Calculated properties

HfZrO4 (Pc), defect pair of substitutional C on the O site and substitutional Si on the Hf site, polar ortho. phase, Hf and Zr (001) planes stacked alternately, O site of coordination number 4, net charge -2, C1 defect symmetry by HSE06 at r2SCAN's lattice (remark: the structure may be metastable in r2SCAN) => average distance between the defect Si atom and 3 neighboring O atoms 1.689 Å, C–Si bond length at the defect 1.815 Å
cubic Y2O3, defect pair of substitutional Ge on the Y site and substitutional Si on the Y site, charge state -2, C1 symmetry by DFT (r2SCAN) => average distance between the defect Si atom and 3 neighboring O atoms 1.678 Å, total spin moment m_spin 0 μ_B